{"formula": "Cu2PtSr3As3", "sg": "P-62m", "xc": "r²SCAN+rVV10", "theoretical density [g/cm3]": 6.63, "energy of cohesion [eV atom⁻¹]": 4.27, "density of states at the Fermi energy [per eV per atom]": 0.177}
{"formula": "GaSr2SbO6", "sg": "R-3", "xc": "DFT (r2SCAN)", "theoretical density [g/cm3]": 6.30, "E_hull (compound itself excluded from the hull) [meV per atom]": -13, "energy of cohesion [eV atom⁻¹]": 5.07, "expt.": "GaSr2SbO6 (tetragonal, I4/m): density = 6.22 g/cm³"}
{"formula": "Cs2NaInF6", "sg": "Fm-3m", "xc": "r²SCAN+rVV10", "theoretical density [g/cm3]": 5.02, "E_hull (compound itself excluded from the hull) [meV per atom]": -48, "energy of cohesion [eV atom⁻¹]": 4.14, "expt.": "density = 4.87 g/cm³ (K2NaCrF6 type, X-ray density)"}
{"formula": "La4CaTe7", "sg": "P-3m1", "xc": "r²SCAN+rVV10", "theoretical density [g/cm3]": 5.36, "E_hull (compound itself excluded from the hull) [meV per atom]": 135, "energy of cohesion [eV atom⁻¹]": 4.81}
{"formula": "AuNi3As8", "sg": "R-3", "xc": "DFT (r2SCAN)", "theoretical density [g/cm3]": 8.01, "E_hull (compound itself excluded from the hull) [meV per atom]": 20, "energy of cohesion [eV atom⁻¹]": 3.56, "density of states at the Fermi energy [per eV per atom]": 0.29}
{"formula": "ZnMo2N", "sg": "P-6m2", "xc": "DFT (r2SCAN)", "theoretical density [g/cm3]": 8.92, "energy of cohesion [eV atom⁻¹]": 4.58, "density of states at the Fermi energy [per eV per atom]": 0.62}
{"formula": "AuAgSr2P2", "sg": "Pmma", "xc": "DFT (r2SCAN)", "theoretical density [g/cm3]": 6.46, "E_hull (compound itself excluded from the hull) [meV per atom]": 5, "energy of cohesion [eV atom⁻¹]": 3.74, "density of states at the Fermi energy [per eV per atom]": 0.00}
{"formula": "TaBO4 (tantalum borate)", "sg": "I-4", "xc": "DFT (r2SCAN)", "theoretical density [g/cm3]": 3.93, "E_hull (compound itself excluded from the hull) [meV per atom]": 202, "energy of cohesion [eV atom⁻¹]": 6.98, "expt.": "TaBO4 (behierite, I41/amd): density = 7.86 g/cm³"}
{"formula": "Mn3Co2O8", "sg": "C2/m", "xc": "r²SCAN+U", "theoretical density [g/cm3]": 5.00, "expt.": "Mn3Co2O8 (orthorhombic, Pmn21): density = 5.13 g/cm³"}
{"formula": "InMoF6", "sg": "R-3", "xc": "DFT (r2SCAN)", "theoretical density [g/cm3]": 4.69, "E_hull (compound itself excluded from the hull) [meV per atom]": 7, "energy of cohesion [eV atom⁻¹]": 4.36}
{"formula": "SnAuEr", "sg": "P63mc", "xc": "DFT-PBE", "theoretical density [g/cm3]": 11.36, "E_hull (compound itself excluded from the hull) [meV per atom]": 51, "density of states at the Fermi energy [per eV per atom]": 0.14}
{"formula": "Y2ScIn3", "sg": "P4/mmm", "xc": "DFT-PBE", "theoretical density [g/cm3]": 6.20, "energy of cohesion [eV atom⁻¹]": 3.72, "density of states at the Fermi energy [per eV per atom]": 0.60}
{"formula": "AlZnNi2", "sg": "P-3m1", "xc": "DFT (r2SCAN)", "theoretical density [g/cm3]": 7.47, "E_hull (compound itself excluded from the hull) [meV per atom]": 2, "energy of cohesion [eV atom⁻¹]": 4.06, "density of states at the Fermi energy [per eV per atom]": 0.47}
{"formula": "GaNiNd2O6", "sg": "P-1", "xc": "r²SCAN+U", "theoretical density [g/cm3]": 7.45, "E_hull (compound itself excluded from the hull) [meV per atom]": 28}
{"formula": "Ni3Ta2P", "sg": "P63/mmc", "xc": "DFT (r2SCAN)", "theoretical density [g/cm3]": 12.53, "E_hull (compound itself excluded from the hull) [meV per atom]": 124, "energy of cohesion [eV atom⁻¹]": 6.03, "density of states at the Fermi energy [per eV per atom]": 0.53}
{"formula": "NbEuN2", "sg": "R-3m", "xc": "DFT-PBE", "theoretical density [g/cm3]": 8.82, "E_hull (compound itself excluded from the hull) [meV per atom]": -18, "energy of cohesion [eV atom⁻¹]": 6.04, "density of states at the Fermi energy [per eV per atom]": 0.59}
{"formula": "Ga6P7H3", "sg": "P1", "xc": "DFT (r2SCAN)", "theoretical density [g/cm3]": 3.65, "E_hull (compound itself excluded from the hull) [meV per atom]": 38, "energy of cohesion [eV atom⁻¹]": 3.35}
{"formula": "Lu3Ir7B2", "sg": "R-3m", "xc": "DFT (r2SCAN)", "theoretical density [g/cm3]": 17.10, "E_hull (compound itself excluded from the hull) [meV per atom]": 40, "energy of cohesion [eV atom⁻¹]": 7.06, "density of states at the Fermi energy [per eV per atom]": 0.81}
{"formula": "HgCuSbTeSe2", "sg": "Cmc21", "xc": "r²SCAN+rVV10", "theoretical density [g/cm3]": 6.85, "E_hull (compound itself excluded from the hull) [meV per atom]": 91, "energy of cohesion [eV atom⁻¹]": 2.72}
{"formula": "CuBr", "sg": "P6222", "xc": "r²SCAN+D4", "theoretical density [g/cm3]": 5.88, "E_hull (compound itself excluded from the hull) [meV per atom]": 113, "expt.": "CuBr (γ, F-43m): density = 5.132 g/cm³ (289 K, pycnometry)"}
{"formula": "In5Li14", "sg": "R-3m", "xc": "DFT-PBE", "theoretical density [g/cm3]": 3.18, "E_hull (compound itself excluded from the hull) [meV per atom]": 3, "energy of cohesion [eV atom⁻¹]": 2.05, "density of states at the Fermi energy [per eV per atom]": 0.41}
{"formula": "AlCs2IO6", "sg": "Fm-3m", "xc": "r²SCAN+rVV10", "theoretical density [g/cm3]": 6.47, "energy of cohesion [eV atom⁻¹]": 3.59, "density of states at the Fermi energy [per eV per atom]": 0.088}
{"formula": "PdTlCsF6", "sg": "F-43m", "xc": "DFT (r2SCAN)", "theoretical density [g/cm3]": 5.61, "E_hull (compound itself excluded from the hull) [meV per atom]": 66, "energy of cohesion [eV atom⁻¹]": 3.38}
{"formula": "BaFe2O4 (barium monoferrite)", "sg": "P21", "xc": "r²SCAN+U", "theoretical density [g/cm3]": 4.57, "E_hull (compound itself excluded from the hull) [meV per atom]": 12, "expt.": "BaFe2O4 (hexagonal, P63/mmc): density = 4.78 g/cm³ (298 K, X-ray)"}
{"formula": "K2NaAgF6", "sg": "Fm-3m", "xc": "DFT (r2SCAN)", "theoretical density [g/cm3]": 3.50, "E_hull (compound itself excluded from the hull) [meV per atom]": -15, "energy of cohesion [eV atom⁻¹]": 3.44}
{"formula": "Mn2O4H", "sg": "P21/m", "xc": "r²SCAN+U", "theoretical density [g/cm3]": 4.65, "E_hull (compound itself excluded from the hull) [meV per atom]": 8}
{"formula": "GaCuKF6", "sg": "P-421m", "xc": "DFT (r2SCAN)", "theoretical density [g/cm3]": 3.89, "E_hull (compound itself excluded from the hull) [meV per atom]": 35, "energy of cohesion [eV atom⁻¹]": 4.02}
{"formula": "MnHfSb2", "sg": "P-3m1", "xc": "r²SCAN+rVV10", "theoretical density [g/cm3]": 8.60, "E_hull (compound itself excluded from the hull) [meV per atom]": -3, "energy of cohesion [eV atom⁻¹]": 4.38, "density of states at the Fermi energy [per eV per atom]": 0.38}
{"formula": "SbBr3Cl6", "sg": "C2", "xc": "r²SCAN+D4", "theoretical density [g/cm3]": 2.49, "E_hull (compound itself excluded from the hull) [meV per atom]": 43}
{"formula": "InC2O4Br3", "sg": "C2/m", "xc": "r²SCAN+rVV10", "theoretical density [g/cm3]": 3.27, "E_hull (compound itself excluded from the hull) [meV per atom]": 96, "energy of cohesion [eV atom⁻¹]": 4.53}
{"formula": "LiNbB4", "sg": "C2/m", "xc": "DFT (r2SCAN)", "theoretical density [g/cm3]": 4.38, "energy of cohesion [eV atom⁻¹]": 5.95, "density of states at the Fermi energy [per eV per atom]": 0.19}
{"formula": "Ta2N (ditantalum nitride)", "sg": "Pnnm", "xc": "DFT-PBE", "theoretical density [g/cm3]": 15.47, "E_hull (compound itself excluded from the hull) [meV per atom]": 32, "energy of cohesion [eV atom⁻¹]": 8.06, "density of states at the Fermi energy [per eV per atom]": 0.43, "expt.": "Ta2N (P63/mmc): cohesive energy = 7.98 eV per atom (atomization enthalpy at 298 K, thermochemical cycle); Ta2N (hexagonal, P63/mmc): density = 15600 kg/m³"}